Calculated properties

formula & symmetry & method & result \\
\hline
YCuMnTe3 & Cmcm, orthorhombic & r2SCAN + spin-orbit coupling & m_orb(Mn) for M ∥ b 0.038 μB; orbital moment μL of Mn for spins parallel to the c axis 0.032 μB \\
Zn4MnTe5 & I-4, tetragonal & r2SCAN + spin-orbit coupling & orbital moment μL of Mn for spins parallel to the c axis 0.024 μB; orbital magnetic moment of manganese with spins along the a axis 0.025 μB \\